First-principles data

We ran r2SCAN+rVV10 on the reaction O-H* + SiMe3Cl → O-SiMe2Cl* + CH4 (first ligand exchange) on non-crystalline SiO₂ with 4.1 surface OH per nm² (1.45 nm² supercell) (remark: one patch of a glass that a learned potential made) and found that its new Si-O bond length in the product is 1.63 Å.